LAK on r²SCAN geometries gives an O atom (bonded to 1 In and 2 Ga; 3.96 Å from the defect) at interstitial H (charge -1; as a hydroxyl; nearest metals Ga at 2.3 Å, Ga at 2.4 Å, Ga at 3.0 Å, Ga at 3.0 Å and Ga at 3.1 Å) in a-InGaZnO4 at a low density of 5.53 g/cm³ (remark: such values missed their lab check; a learned potential made the glass; metals trap two of the electrons, and in HSE06 such forms are almost never as stable as charge +1; includes a lasting rearrangement of the glass) a ¹⁷O quadrupole coupling C_Q (eQV_zz/h) of 5.31 MHz.

rev-vdW-DF2//r²SCAN+rVV10 gives methoxo(methyl)bis(methylcyclopentadienyl)hafnium adsorbed on a full inhibitor layer of acetylacetone (enol) (bound by Hacac + OH* → C5H7O2* + H2O; 3.3 per nm²), less one molecule per cell, on amorphous HfO2 with 6.7 OH per nm² (1.19 nm² cell) (remark: not checked against measurements; one patch of a glass that a learned potential made) a ΔE_ads for the molecularly adsorbed state (negative = stable) of -0.75 eV.

r²SCAN + Boltzmann transport with a constant relaxation time gives hcp Ru (r2SCAN-relaxed structure) (remark: this method missed its lab check on Hall coefficients for a constant mean free path) an initial slope dρ_H/dB of the ordinary Hall resistivity for B ∥ a at 295 K (negative if electron-like) of 0.953 ×10⁻¹⁰ m³/C, a 295 K low-field ordinary Hall coefficient (B along c, electrons negative, holes positive) of 0.829 ×10⁻¹⁰ m³/C and an ordinary RH at 295 K (low-field limit, directional average, negative if electron-like) of 0.912 ×10⁻¹⁰ m³/C.

r²SCAN-D4//ωB97X-D3(BJ) predicts that gaseous W(OMe)4 (name: tetramethoxotungsten) (remark: not checked against measurements) has an ionization energy without geometry relaxation of 6.43 eV, an adiabatic IE of 5.87 eV, an EA (adiabatic) of 0.19 eV and a vertical detachment energy of the anion of 0.92 eV.

PBEsol ΔSCF on HSE06 geometries gives a Si atom (bonded to 4 Si at 2.38 to 2.54 Å; 1.4 Å from the defect's centre; 0.3 Å into the Si0.75Ge0.25 from the interface) at an O vacancy (charge 0; 0.9 Å into the amorphous SiO2 from the interface) in a stack of Si0.75Ge0.25(110)/SiO2 heterostructure with the Si0.75Ge0.25 epitaxially strained to Si (remark: atoms' shifts narrowly missed their lab check; one small model of the interface; the frozen core made Si's shifts 12% too large in test molecules) a Si 2p chemical shift relative to the same atom in the absence of the defect of -0.54 eV, an initial-state part of the defect-induced Si 2p BE shift (same atom, with vs. without the defect) of -0.24 eV and a ΔEB^final(Si 2p), screening term only, vs. the same atom without the defect of -0.30 eV.

RPBE predicts that the Rh vacancy on fcc Rh(100) (in a larger cell of 175 sites, ideal cut) (remark: not checked against measurements) has an E^f with respect to bulk of 0.62 eV.

r²SCAN+rVV10 gives the reaction MoCl4* → MoCl3* + Cl* (further dissociation; following MoCl5 → MoCl4* + Cl*; the grafted Mo is bonded to four Mo of the surface) on adsorbate-free Mo(110) (surface cell area 1.12 nm²) (remark: not checked against measurements; other bonds change too) a reverse activation energy of 0.73 eV.

r²SCAN+rVV10 predicts that the etch step (*N)2(*NH)Sn(NH2) + HCl(g) → (*N)2(*NH)SnCl + NH3(g) (HCl replacing NH2; Sn in place of the reacting Si atom) on (0001) surface of β-Si3N4 terminated by NH2 (6.0 nm⁻²) and NH (6.0 nm⁻²) (1.50 nm² supercell) has a change in outward dipole moment per cell after the reaction step and removal of any gaseous product, relative to the surface before the step of -0.28 e Å.

DD-PBE0 predicts that substitutional N at the O site in a-InGaZnO with In:Ga:Zn = 1:1:2 (at an O position whose bonds measured 1.97 and 2.07 Å to Zn and 2.13 and 2.29 Å to In before the defect was created) (remark: a learned potential made the glass; not checked against measurements, and a related check on crystals missed; a single hole may be bound too weakly; one site in one model) has a U_eff of 0.11 eV.

r²SCAN gives a freestanding NW (wire axis ∥ [100], D = 0.79 nm) of Ta (Im-3m, no. 229) (9 atoms per unit cell, T = 300 K, transport along the wire axis, projected onto atomic spheres) (remark: magnetic here, unlike the bulk, perhaps spuriously; functionals differ widely on its moments; its moments gain little, and may vanish with more k-points) a ballistic conductance projected onto the under-coordinated atoms, normalised to the total of 95.0 %.

HSE06 gives substitutional Co in diamond-cubic Ge (lowest-energy configuration for each charge state) (remark: it may have changed its form) an ε(-1/-2) − E_VBM for the lowest-energy orientation under [110] uniaxial stress at -1% strain of 0.277 eV.

optB88-vdW//rev-vdW-DF2 gives the reaction IrCp(CO)2* → Ir(cyclo[CCHCHCHCH])(CO)2* + H* on Si-terminated IrSi(011) (axes b < a < c) (remark: the same calculation in rev-vdW-DF2 missed its lab check) a forward activation barrier from the adsorbed reactant of 0.85 eV and an ETS − E(gas-phase reactant) of -1.19 eV.

RPBE//rev-vdW-DF2 predicts that the reaction TiCpCl* → Ti(Cp)* + Cl* on Al-terminated Al3Ti(110) has a forward activation barrier from the adsorbed reactant of 0.28 eV.

HSE06 predicts that interstitial Ti in wurtzite GaN (P63mc) (charge +3, spin 1/2, about Cs symmetry, nucleus: Ga with 4 N at 1.93 to 2.10 Å, 6.31 Å from the atom with the most spin) (remark: rough, as it's sensitive to the k-mesh; the isotropic part lacks core polarization) has a gallium-69 hyperfine parameter along the principal axis of weakest coupling of 4.18 MHz, a ⁶⁹Ga principal hyperfine coupling constant (second largest in magnitude) of 4.18 MHz and a ⁶⁹Ga A-tensor eigenvalue of largest magnitude of 5.55 MHz.

RPBE//r²SCAN+rVV10 predicts that the reaction O-SiH(NMe2)2* + H → O-Si(NMe2)2* + H2 (hydrogen abstraction by a radical; following O-H* + SiH(NMe2)3 → O-SiH(NMe2)2* + HNMe2; the grafted Si is bonded to one O of the surface) on α-cristobalite SiO2(101) surface with a single-silanol density of 4.9 nm⁻² (surface cell area 1.63 nm²) (remark: not checked against measurements) has an energy barrier measured from the adsorbed state of -0.03 eV, a transition-state energy relative to the separated reactants of 0.05 eV, a reverse activation energy from the adsorbed products of 0.68 eV and an overall activation energy, largest rise from any state to a later one, with desorption included of 0.08 eV.

r²SCAN gives hydrogen interstitial defect in a-In-Zn-O, In/Zn = 1/2 (number of atoms: 156, sample index: 1, Fermi level: CBM, reference: ½H2) (remark: a learned potential made the glass; not checked against measurements) a formation energy at the most stable site in charge state +1 of -1.31 eV and a formation energy E_f at the most favorable site for charge -1, with the -1 state restricted to the hydride of 1.13 eV.

r²SCAN gives a Ga vacancy near the interface of amorphous Al2O3 on amorphous InGa3Zn2O8 (2.2 Å into the amorphous InGa3Zn2O8 from interface 1) (remark: one site in one model; a metastable level in HSE06; the glass itself may hold the carrier; the defect moves or rebonds away from this site; includes a wider rearrangement of the stack; the same calculation in HSE06 missed its lab check) a thermodynamic charge-state transition energy (-1/-2) measured from the valence band top of amorphous InGa3Zn2O8 of 0.82 eV.

PBEsol gives antipolar Hf0.5Zr0.5O2 (orthorhombic, Pbca, No. 61) with site occupancies of 6.25% La (cation) and 3.12% F (anion) (0 GPa, Hf15Zr15La2O62F2 quasirandom supercell, single configuration) (remark: not checked against measurements) a shortest cell edge in the pseudocubic setting of 5.056 Å, an intermediate-length cell edge in the pseudocubic setting of 5.110 Å and a length of the longest pseudocubic cell edge of 5.256 Å.

r²SCAN + harmonic transition-state theory gives N(i) migration in Ni3Si (Pm-3m, no. 221) (remark: not checked against measurements; reaching this path from the most stable site may cost more) a log10 of the diffusion coefficient in m²/s at 100 °C of -21.5, a log10 of the diffusion coefficient in m²/s at 400 °C of -14.4, a log10 of the diffusion coefficient in m²/s at 800 °C of -11.1, an apparent activation energy of the diffusion coefficient at 400 °C of 1.19 eV and a log₁₀[D₀/(m² s⁻¹)] at 400 °C of -5.5.

HSE06 gives a vacancy of Mg next to a vacancy of O in MgO (Fm-3m) (charge -1, spin 1/2, about C4v symmetry, nucleus: O with 6 Mg at 2.09 to 2.12 Å, 3.59 Å from the atom with the most spin, mean of 4 alike) a principal component of A(¹⁷O) with the smallest absolute value of -0.97 MHz, an intermediate-magnitude principal value of the ¹⁷O hyperfine tensor of -1.00 MHz, a ¹⁷O principal hyperfine coupling constant (largest in magnitude) of -1.34 MHz and a core-polarisation term of the isotropic ¹⁷O HFCC of -0.01 MHz.

r²SCAN gives K interstitial at the interstitial-type Frank partial dislocation in Si (Fd-3m, no. 227) (Burgers vector 1/3⟨111⟩, line along ⟨110⟩, fault plane (111), core structure: 5/7 ring, with every atom fourfold, one defect per 15.4 Å of line) (remark: this method missed its lab check) a defect–dislocation binding energy at EF = EV + 0.16 eV, positive for attraction of 2.87 eV and a defect–dislocation binding energy at EF = EV + 0.42 eV, positive for attraction of 3.10 eV.

PW6B95-D3(BJ)//ωB97X-D3(BJ) predicts that the gas-phase reaction Hf(CH3)2Cp2 + cyclo[CH2SiH2CH2SiH2] → Hf(CH2SiH2CH2SiH2CH3)(CH3)Cp2 (second reactant: a molecular model of a carbosilane ring of two Si; surface modeled: a low-k organosilicate) (remark: not checked against measurements; another of the model's groups binds in the highest saddle, which may lie too low) has a Δ‡H at 298 K (singlet PES, referenced to separated reactants) of 126.4 kJ mol⁻¹.

r²SCAN gives Mg-doped wurtzite ZnO with Mg on 50% of cation sites ((0001) film, εxx = εyy = -3%, single SQS cell (Zn24Mg24O48), lowest unconstrained switching pathway found, 48 f.u. switched) (remark: not checked against measurements) a polarization switching barrier of 63.0 meV per formula unit.

RPBE//rev-vdW-DF2 gives adsorbed SiClF3 on the Si-terminated (011) facet of PtSi (axes chosen so that b < a < c) (remark: the same calculation in rev-vdW-DF2 missed its lab check) an energy of adsorption (negative = exothermic) of 0.14 eV and a formation energy relative to HF(g), SiH4(g), HCl(g) and H2(g) of -4.02 eV.

PBE0-D3(BJ)//ωB97X-D3(BJ) predicts that the polar dissociation of an isolated CoHCl molecule to CoCl⁺ and H⁻ by electron impact (remark: not checked against measurements) has a thermochemical threshold Eth(0 K) of 10.66 eV.

PW6B95-D3(BJ)//ωB97X-D3(BJ) gives the reactant complex of the gas-phase ligand exchange Ir(acac)(CO)2 + Al(CH3)3 → Ir(CH3)(CO)2 + Al(acac)(CH3)2 (singlet; acac: acetylacetonate) (remark: not checked against measurements) a H_rel (298 K, separated reactants as zero) of -51.7 kJ mol⁻¹.

r²SCAN gives zinc blende GaN with Gd on 41.7% of the cation sites (stress-free, one quasi-random Ga28Gd20N48 cell) (remark: the same calculation in HSE06 missed its lab check; 4f levels left out) a theoretical bandgap (counting any defect levels) of 1.81 eV.

ωB97M-V//ωB97X-D3(BJ) predicts that gaseous OsO⁺ (sextet, cation of: osmium monoxide) (remark: the doublet is spin-contaminated, so the true gap may differ much; a ground state's spin is unsure) has a ΔEel(S = 5/2 → S = 1/2) of 0.08 eV.

rev-vdW-DF2 predicts that NbCl5 (C2/m) (remark: has imaginary modes) has a minimum Cl-Cl distance of 3.259 Å and a nearest Cl–Nb separation of 2.276 Å.

ωB97M-V//ωB97X-D3(BJ) predicts that the gas-phase dissociation Al(OEt)2⁻ → Al(OEt) + OEt⁻ (remark: not checked against measurements) has a fragmentation energy at 0 K of 2.54 eV.

RPBE//rev-vdW-DF2 predicts that the reaction AlCpCl2* → AlCpCl* + Cl* on Al/Rh-terminated RhAl(110) (remark: this method puts whole depositions too far uphill) has a reaction energy for separately adsorbed reactants and products of -0.05 eV.

CCSD(T)//ωB97X-D3(BJ) predicts that the gas-phase ion-pair formation e⁻ + InH3(NCMe) → InH3⁻ + MeCN⁺ + e⁻ (NCMe: acetonitrile) (remark: not checked against measurements) has a thermochemical threshold Eth(0 K) of 12.12 eV.